Calculated properties

Compound & Symmetry & Method & Crystallographic density Dx [g/cc] & ΔE vs. competing phases [meV per atom] & E_coh [eV atom⁻¹] & DOS at the Fermi level [per eV per atom] \\
\hline
NaLi₃O & R3m & r2SCAN meta-GGA & 1.21 & 165 & 2.75 & 0.20 \\